Calculated properties

Calculations on ordered TaS$_{0.5}$Se$_{1.5}$ in Pm, no. 6 with PET-MAD-S 1.6 (machine-learned potential) (remark: doubtful: it includes the strain energy of another functional's geometry) yield an E$_{form}$ of -1.0 eV atom⁻¹.
Calculations on S substituting for Cl in rock-salt AgCl in Fm-3m (6.25% S) with PBE yield a calculated largest energy gap near the Fermi level of 0.832 eV and a calculated energy of the lowest unoccupied state relative to the highest occupied state of 0.000 eV. Experiment gives undoped AgCl (Fm-3m) a band gap of 3.3 eV (approximate).
With PBEsol, we obtain for the (010) surface of PtPdSi$_{2}$ in P2$_{1}$/m, no. 11 (thickness t = 7.2 Å) (remark: doubtful: it includes the strain energy of another functional's geometry) a γ$_{surf}$ of 1.8 J/m2.
Calculations on ordered Hf$_{0.25}$Ti$_{0.75}$O$_{2}$ in Immm, no. 71 with PBE (remark: doubtful: the cell and its end members may not have kept one structure) yield a TiO$_{2}$–HfO$_{2}$ mixing energy (P42/mnm endmembers as reference) of 16.66 meV/atom.
Calculations on the (100) surface of MoPtNi in Imm2 (5.4 Å film) with PBE yield a N(E) within ~0.2 eV of E$_{F}$ of 0.779 states/eV per atom.
Calculations on InAlO3 in C2/m with PBE yield a calculated direct band gap of 2.666 eV.
With PET-MAD-S 1.6 (machine-learned potential), we obtain for Zr3CN2 in P-3m1 an E$_{form}$ of -1.7 eV atom⁻¹.
Calculations on a nanosheet of TaSSe in P2$_{1}$/m, no. 11 (number of layers: 2) with r²SCAN+D3(BJ) yield a work function φ of 5.0 eV.
Calculations on a neutral Sn-on-Al antisite in AlSnN$_{2}$H in P$\bar{6}$m2, no. 187 (30-atom simulation cell) with PBEsol yield an average outward movement of the atoms coordinating the defect site of 0.148 angstrom and a maximum displacement of a host atom from its unrelaxed position of 0.152 angstrom.
With PBE, we obtain for a Sb-for-In substitution in LaIn$_{3}$ in Pm$\bar{3}$m, no. 221 (4.17% Sb substitution) a unit-cell parameter a of 4.798 angstrom, a mean dopant–neighbour distance over the 12 closest atoms of 3.411 angstrom and an atomic volume change ΔΩ/Ω$_{0}$ of 0.158 %.
With optB88-vdW, we obtain for a neutral F vacancy in CaF2 in Fm-3m (24-atom cell, Ca-rich) a ΔE$_{f}$ of 0.7 eV.
With HSE06, we obtain for the (010) surface of Ga$_{3}$PAsSb in Imm2, no. 44 (thickness t = 8.1 Å) a calculated band gap of 1.3 eV.